First-principles data

amorphous In-Ga-Zn oxide (In:Ga:Zn = 3:1:2), O atom (bonded to 3 In; 3.96 Å from the defect) at interstitial H (charge +1; as a hydroxyl; nearest metals In at 2.6 Å, In at 2.7 Å, Ga at 2.9 Å, In at 3.0 Å and Ga at 3.1 Å) / HSE06 on r²SCAN geometries (remark: such values missed their lab check; a learned potential made the glass) / ¹⁷O quadrupolar coupling constant C_Q: 5.51 MHz
amorphous InGaZnO4 (cooled at 270 K/ps), O atom (bonded to 1 Ga and 2 Zn; 2.83 Å from the defect) at interstitial H (charge -1; as H on metal; nearest metals In at 1.7 Å, Zn at 3.0 Å, Ga at 3.2 Å, Zn at 3.4 Å and Zn at 3.5 Å) / HSE06 on r²SCAN geometries (remark: such values missed their lab check; a learned potential made the glass; usually not the lowest form at this charge) / ¹⁷O quadrupolar coupling constant C_Q: 4.90 MHz
amorphous In-Ga-Zn-O (In:Ga:Zn = 1:1:4), O atom (bonded to 1 Ga and 3 Zn at 1.86 to 2.09 Å), defect-free quenched configuration #1 / HSE06 on r²SCAN geometries (remark: such values missed their lab check; a learned potential made the glass) / ¹⁷O quadrupolar coupling constant C_Q: 2.26 MHz
amorphous In-Ga-Zn-O (In:Ga:Zn = 2:1:1), O atom (bonded to 1 In, 2 Ga and 1 Zn at 1.86 to 2.36 Å), defect-free quenched configuration #4 / LAK on r²SCAN geometries (remark: such values missed their lab check; a learned potential made the glass) / ¹⁷O quadrupolar coupling constant C_Q: -2.84 MHz
amorphous In-Ga-Zn-O (In:Ga:Zn = 3:1:1), O atom (bonded to 3 In; 2.66 Å from the defect) at an O vacancy (charge 0; the missing O was bonded to 4 In; nearest metals In at 1.9 Å, In at 2.0 Å, In at 2.6 Å, In at 2.6 Å and In at 3.6 Å) / r²SCAN (remark: such values missed their lab check; a learned potential made the glass) / ¹⁷O quadrupolar coupling constant C_Q: 5.54 MHz / electric field gradient asymmetry parameter: 0.44
amorphous In-Ga-Zn-O (In:Ga:Zn = 10:1:1), O atom (bonded to 2 In and 2 Zn; 3.27 Å from the defect) at interstitial H (charge -1; as H on metal; nearest metals In at 1.7 Å, In at 2.2 Å, Zn at 2.3 Å, Zn at 3.4 Å and In at 3.5 Å) / HSE06 on r²SCAN geometries (remark: such values missed their lab check; a learned potential made the glass; usually not the lowest form at this charge; includes a lasting rearrangement of the glass) / ¹⁷O quadrupolar coupling constant C_Q: -1.57 MHz
amorphous oxide of In and Ga in the atomic ratio 3:1, O atom (bonded to 3 In; 2.54 Å from the defect) at an O vacancy holding one H (charge -1; as H on metal; the missing O was bonded to 4 In; nearest metals Ga at 1.6 Å, In at 2.2 Å, In at 2.3 Å, In at 2.6 Å and In at 3.7 Å) / r²SCAN (remark: such values missed their lab check; a learned potential made the glass; it may ionize in a larger cell; metals trap two of the electrons, and in HSE06 such forms are almost never as stable as charge +1) / ¹⁷O quadrupolar coupling constant C_Q: 4.87 MHz / electric field gradient asymmetry parameter: 0.27
amorphous In-Ga-Zn-O (In:Ga:Zn = 1:3:2), O atom (bonded to 2 In and 1 Ga; 3.82 Å from the defect) at interstitial H (charge -1; as a hydroxyl; nearest metals Ga at 2.4 Å, Zn at 2.6 Å, In at 3.0 Å, Ga at 3.1 Å and Zn at 3.3 Å) / HSE06 on r²SCAN geometries (remark: such values missed their lab check; a learned potential made the glass; metals trap two of the electrons, and in HSE06 such forms are almost never as stable as charge +1; includes a lasting rearrangement of the glass) / ¹⁷O quadrupolar coupling constant C_Q: 5.93 MHz
amorphous oxide of In and Ga in the atomic ratio 1:2, O atom (bonded to 2 In and 1 Ga; 3.60 Å from the defect) at an O vacancy (charge 0; the missing O was bonded to 2 In and 2 Ga; nearest metals Ga at 1.5 Å, In at 1.9 Å, In at 2.3 Å, Ga at 2.5 Å and Ga at 3.4 Å) / HSE06 on r²SCAN geometries (remark: such values missed their lab check; a learned potential made the glass) / ¹⁷O quadrupolar coupling constant C_Q: 4.16 MHz
amorphous In-Ga-Zn-O (In:Ga:Zn = 2:1:3), O atom (bonded to 1 In, 1 Ga and 2 Zn; 3.47 Å from the defect) at interstitial H (charge +1; as a hydroxyl; nearest metals In at 2.3 Å, Zn at 2.5 Å, In at 2.6 Å, Zn at 3.0 Å and In at 3.1 Å) / r²SCAN (remark: such values missed their lab check; a learned potential made the glass) / ¹⁷O quadrupolar coupling constant C_Q: -1.01 MHz / electric field gradient asymmetry parameter: 0.56
amorphous oxide of In and Ga in the atomic ratio 1:1, O atom (bonded to 1 In and 2 Ga; 3.57 Å from the defect) at interstitial H (charge +1; as a hydroxyl; nearest metals In at 2.7 Å, In at 2.7 Å, In at 2.9 Å, Ga at 2.9 Å and In at 3.0 Å) / LAK on r²SCAN geometries (remark: such values missed their lab check; a learned potential made the glass) / ¹⁷O quadrupolar coupling constant C_Q: 5.41 MHz
amorphous In-Ga-Zn oxide (In:Ga:Zn = 1:1:2), O atom (bonded to 1 Ga and 3 Zn at 1.95 to 2.01 Å), defect-free, quenched sample 1 / r²SCAN with semicore states (remark: such values missed their lab check; a learned potential made the glass) / ¹⁷O quadrupolar coupling constant C_Q: 2.40 MHz
In2O3 with an amorphous structure, O atom (bonded to 3 In at 2.02 to 2.20 Å), defect-free quenched configuration #4 / r²SCAN (remark: such values missed their lab check; a learned potential made the glass) / ¹⁷O quadrupolar coupling constant C_Q: 5.58 MHz / electric field gradient asymmetry parameter: 0.32
amorphous In-Ga-Zn-O (In:Ga:Zn = 2:1:2), O atom (bonded to 3 In and 1 Zn; 3.09 Å from the defect) at an O vacancy (charge +2; the missing O was bonded to 3 In; nearest metals In at 2.5 Å, In at 2.5 Å, In at 2.5 Å, In at 3.3 Å and Zn at 3.4 Å) / r²SCAN (remark: such values missed their lab check; a learned potential made the glass; includes a lasting rearrangement of the glass) / ¹⁷O quadrupolar coupling constant C_Q: 2.08 MHz / electric field gradient asymmetry parameter: 0.62
amorphous oxide of Ga and Zn in the atomic ratio 2:1, O atom (bonded to 2 Ga and 1 Zn; 2.79 Å from the defect) at an O vacancy holding two H (charge 0; as two H on metals; the missing O was bonded to 3 Ga; nearest metals Ga at 1.6 Å, Ga at 2.2 Å, Ga at 3.1 Å, Zn at 3.2 Å and Ga at 3.3 Å) / HSE06 on r²SCAN geometries (remark: such values missed their lab check; a learned potential made the glass) / ¹⁷O quadrupolar coupling constant C_Q: 5.01 MHz